r2SCAN, with independent particles run on tetragonal Hf2Pd2Au (#139) finished: extinction coefficient k of the film at 365 nm = 1.82, film RI at 365 nm = 3.25
r²SCAN run on tetragonal zinc orthostannate (001) surface (#91) finished: specific surface energy = 1.22 J/m²
r2SCAN+rVV10 run on trigonal calcium hydroxide (#164) finished: ground-state exciton binding energy including lattice screening = 0.3439 eV, radius of the lowest-energy exciton including ionic screening = 4.1 Å, relative lowering of the binding energy Eb of the lowest-lying exciton, direct or indirect, by lattice polarization = 52 %, 90th-percentile phonon energy weighted by contribution to ionic screening = 74 meV
r2SCAN+rVV10 run on tetragonal ordered Mg0.2Cd0.8S (#82) finished: aa component of the lattice thermal conductivity tensor at 300 K (BTE with r2SCAN force constants) = 7.26 W m-1 K-1, b-axis lattice thermal conductivity at 300 K from the Boltzmann transport equation with r2SCAN = 7.26 W m-1 K-1, phonon thermal conductivity along the c axis at 300 K from r2SCAN Boltzmann transport calculations = 5.74 W m-1 K-1, κ-weighted median phonon MFP (r2SCAN, BTE, 300 K) = 185.6 nm, average lattice thermal conductivity κL at 300 K without isotope scattering (Boltzmann transport equation, r2SCAN) = 6.90 W m-1 K-1, four-phonon scattering rate of heat-carrying phonons normalized to their total rate at 300 K (Boltzmann equation, r2SCAN functional) = 22.4 %